Simulation summary

ScIr2Co (No. 12)
functional: BEEF-vdW
net magnetic moment μ: 0.19 μB/atom

CsMnBr3 (P63/mmc), (10-10) surface, 6.5 Å film
functional: r2SCAN
remark: not the ground state
net magnetic moment μ: 1.00 μB/atom

Pb2FeTaO6 (No. 87), (100)-oriented surface, 5.6 Å slab
functional: LDA+U+SOC
remark: not the ground state
net magnetic moment μ: 0.50 μB/atom

CrIr2 (No. 189), (10-10)-oriented surface, 18.5 Å slab
functional: r2SCAN
net magnetic moment μ: 0.41 μB/atom